formula, space group, system, method, remark, result
WReS4, Cm, -, DFT-PBEsol, -, density of states within about 0.2 eV of the Fermi level 0.453 states/eV per atom
HfZr3CN3, R3m, -, PET-OMat-S (machine-learned potential), -, bulk modulus 232 GPa
ScYAlInO6, R3, -, DFT-PBE, -, mean electron mass 0.44 m_e
LiLaIn6, P4/mmm, "+3% strain along [110], no Poisson relaxation", DFT-PBEsol, "doubtful: the k-mesh, or the interpolation on it, may be too coarse", mean distance to the nearest neighbour 3.179 Å; shortest distance from La to its first shell of neighbours 3.286 Å
Cd2Zn2S3Se, P3m1, -, DFT-PBEsol, -, lowest optical phonon at the zone centre (negative if imaginary) 26.31 cm⁻¹
YLuO3, R32, -, vdW-DF-cx, -, volume 14.0 Å³/atom
ScTiH4, R-3m, -, DFT-PBEsol, -, energy of formation -0.66 eV/atom
Na2YS2F, Cmmm, -, DFT-PBEsol, -, volume 21.4 Å³/atom